Calculated properties

At the r²SCAN with HSE06 band edges level, a crystalline Zr3Hf electrode on a-ZrO2, interfacial oxygen 4.5 nm⁻² (remark: a learned potential made the glass; doubtful) shows a hole barrier of 4.383 eV.

At the r²SCAN with HSE06 band edges level, a crystalline Ti3HfN4 electrode on a-Al2O3, interfacial oxygen 2 nm⁻² (remark: a learned potential made the glass; doubtful) shows a hole barrier of 4.162 eV.

At the r²SCAN with HSE06 band edges level, a largely disordered MgPt electrode on a-HfSiO4 (remark: a learned potential made the glass; doubtful) shows a hole barrier of 4.966 eV.

According to r²SCAN with HSE06 band edges, Mo3Al on amorphous ZrO2 (remark: a learned potential made the glass; doubtful) has a hole barrier of 3.97 eV.